Cu₂HgSiSeS₃ (Pmn2₁) (carriers: holes, per-atom: 0.05) was studied in r2SCAN, where its r2SCAN-calculated critical temperature for superconductivity at a hole doping level of 0.05 per atom equals 0.0 K, its anisotropic Tc at a doping of 0.05 holes per atom (r2SCAN) equals 0.0 K, its r2SCAN electron-phonon coupling constant λ at a doping of 0.05 holes per atom equals 0.203 and its logarithmic average phonon frequency ω_log at 0.05 holes per atom in r2SCAN equals 13.4 meV.